According to rev-vdW-DF2, adsorbed AlH3(N(CH3)3) on CoAl(110) with mixed Al/Co termination and a precoverage of 3.3 PF3 per nm² (0.91 nm² cell) has a maximum Al-H bond length within the adsorbate of 1.93 Å. At the rev-vdW-DF2 level, AlH3(N(CH3)3) adsorbed on Al-terminated Al3Ti(110) precovered with 7.1 CH3 per nm² (1.4 nm² cell) (remark: an adsorbed state may be short-lived; the layer has a lower arrangement that the search missed; the search may have missed a lower arrangement of the layer; the layer is metastable) shows a maximum Al-H bond length within the adsorbate of 1.91 Å.